{"compound": "tetragonal V2FeRu3", "space_group": "P4/mmm", "system": "99Ru Mössbauer spectroscopy", "method": "r²SCAN", "mean isomer shift against Ru metal [mm/s]": -0.01}
{"compound": "Cs2KRh(CN)6", "space_group": "P21/c", "method": "r²SCAN", "r2SCAN gap without the coupling [eV]": 5.83}
{"compound": "rhombohedral MgZn2Cr3O8", "space_group": "R-3m", "method": "r²SCAN+U", "sunlight absorbed by an opaque piece [%]": 86, "daylight through a 10 nm film [%]": 93, "width of hyperbolic range [eV]": 0.00, "mean interband ε2 from 800 to 2500 nm": 2.2}
{"compound": "CdAl3(BO3)4", "space_group": "R32", "method": "HSE06", "theoretical band gap [eV]": 0.00}
{"compound": "tetragonal CaLa2Pd9", "space_group": "P4/mmm", "method": "r²SCAN", "interband ε2 (0.5 eV)": 6.4, "interband ε2 (0.75 eV)": 2.7, "interband ε2 (1 eV)": 2.1, "interband ε2 (1.25 eV)": 3.1, "interband ε2 (1.5 eV)": 8.8, "interband ε2 (2 eV)": 19}
{"compound": "monoclinic Rb3CuMg2Br9", "space_group": "C2/m", "method": "r²SCAN+rVV10", "mean electron mass [electron masses]": 1.70}
{"compound": "ZrMn2Al5", "space_group": "I4/mmm", "method": "r²SCAN", "bulk modulus [GPa]": 100}
{"compound": "BaMgBe2F8", "space_group": "C2/m", "method": "HSE06", "theoretical least direct gap [eV]": 9.24, "theoretical band gap with spin-orbit coupling [eV]": 9.24}
{"compound": "LaSc3(BO3)4", "space_group": "C2/c", "method": "r²SCAN", "theoretical least direct gap slope with log volume [eV]": -5.46, "hydrostatic bulk modulus [GPa]": 146}
{"compound": "tetragonal ordered CrMnFeGe0.5Si0.5", "space_group": "P-4m2", "method": "r²SCAN", "permittivity at 633 nm (ε1)": -1.5, "permittivity at 633 nm (ε2)": 30}
{"compound": "monoclinic PbCo(PO4)2", "space_group": "C2/m", "method": "r²SCAN+U", "volume [Å³ per atom]": 12.3}
{"compound": "tetragonal YPd6Al", "space_group": "P4/mmm", "method": "r²SCAN", "field gradient Vzz (Y) [×10²¹ V/m²]": -0.41, "field gradient's asymmetry (Y)": 0.00, "field gradient Vzz (Al) [×10²¹ V/m²]": -0.57, "field gradient's asymmetry (Al)": 0.00, "quadrupole coupling size (Al) [MHz]": 2.02, "highest NQR line (Al) [MHz]": 0.605}